Formula, Space group, Method, Total magnetic moment per atom [μB per atom]
zinc-blende MgSe, F-43m, r2SCAN+rVV10, 0.0
ClF2GeK, P2_1/m, r2SCAN meta-GGA, 0.0
Cu2LiNaO4, P-1, r2SCAN meta-GGA, 0.0
KAcSnS4, P21, r2SCAN meta-GGA, 0.0
LaO4Sb, C2/c, r2SCAN meta-GGA, 0.0
LiNi4P4Sr, P4/mmm, r2SCAN meta-GGA, 0.0
Sr3Ca3P2Cl6, I213, r2SCAN meta-GGA, 0.0
antiperovskite AlCSc3, Pm-3m, r2SCAN+rVV10, 0.0
BiS2Tl, I4_1/amd, r2SCAN+rVV10, 0.0
C2PaY, R-3m, r2SCAN meta-GGA, 0.0
Li2ZnMo2N4, R-3m, r2SCAN meta-GGA, 0.0
MgPt2Sn2Zn, P-4m2, DFT (PBEsol), 0.0